Simulation summary

* an O vacancy with added 2 F near the interface of amorphous SiO2 on amorphous InGaZnO4, 0.3 Å into the amorphous SiO2 from interface 1: r²SCAN (remark: one site in one model; a nearby site is lower; a lower state of another sort isn't counted; not checked against measurements) energy required to remove 2 F as free atoms, with EF at the VBM of amorphous InGaZnO4 6.78 eV, energy required to remove 2 F as free atoms, with EF at the mid-gap of amorphous InGaZnO4 8.23 eV, energy required to remove 2 F as free atoms, with EF at the CBM of amorphous InGaZnO4 9.74 eV